Simulation summary

Task: estimate the r2SCAN ΔSCF result for the nearest metal to an H on metal at an O vacancy holding two H (charge 0) in amorphous ternary oxide containing gallium and zinc in a mole ratio of 5 to 1 (remark: not checked against measurements; a learned potential made the glass; some sites include a lasting rearrangement of the glass).
Answer: avg. ΔBE(Ga 2p) (16 Ga sites, vs. mean Ga BE of the defect-free film) -0.11 eV, minimum Ga 2p core-level binding-energy shift over 16 Ga sites (relative to the Ga mean in the defect-free film) -0.49 eV, E_b(Ga 2p, highest of 16 Ga sites) − E_b(Ga 2p, defect-free film mean) 0.23 eV, 1-sigma scatter of the Ga 2p core-electron binding energy shift (ΔCEBE) across 16 sites where the atom concerned is gallium 0.22 eV, Ga 2p core-level binding energy shift relative to the Ga average in the defect-free film, averaged over the 6 sites bonded to 3 O and 1 H -0.08 eV and Ga 2p core-level binding energy shift relative to the Ga average in the defect-free film, averaged over the 3 sites bonded to 3 O and 2 H 0.16 eV

Task: estimate the r2SCAN ΔSCF result for a Ga atom (with a share of the trapped electrons; neighbours O at 1.84, 1.93 and 1.98 Å; nearest metal Zn at 2.71 Å; 1.69 Å from the defect) at an O vacancy holding one H (charge -1; as H on metal; the missing O was bonded to 1 In, 1 Ga and 2 Zn; nearest metals Ga at 1.7 Å, Zn at 1.9 Å, In at 2.1 Å, Zn at 2.2 Å and Zn at 3.4 Å) in a-InGaZnO4 cooled at a rate of 270 × 10¹² K/s (remark: not checked against measurements; a learned potential made the glass; metals trap two of the electrons, and in HSE06 such forms are almost never as stable as charge +1; without the cell's charged background, about 0.2 eV higher per unit of positive charge).
Answer: Ga 2p core-level binding energy shift relative to the Ga average in the defect-free film -0.53 eV

Q: What does LAK ΔSCF on r2SCAN geometries give for a Ga atom (with a share of the trapped electrons; neighbours O at 1.83, 1.89 and 1.95 Å; nearest metal Ga at 2.52 Å; 1.42 Å from the defect) at an O vacancy (charge 0; the missing O was bonded to 3 Ga; nearest metals Ga at 1.4 Å, Ga at 1.8 Å, Ga at 2.2 Å, Ga at 2.8 Å and Ga at 3.0 Å) in amorphous Ga2O3 (a-Ga2O3) (remark: not checked against measurements; a learned potential made the glass)?
A: The Ga 2p core-level binding energy shift relative to the Ga average in the defect-free film is -0.24 eV.

Task: estimate the HSE06 ΔSCF on r2SCAN geometries result for a Ga atom (neighbours O at 1.81, 1.91, 1.92, 2.02 and 2.02 Å; nearest metal Zn at 2.82 Å) in amorphous ternary oxide containing gallium and zinc in a mole ratio of 1 to 1 (defect-free, quenched sample 3) (remark: not checked against measurements; a learned potential made the glass).
Answer: Ga 2p core-level binding energy shift relative to the Ga average in the defect-free film -0.11 eV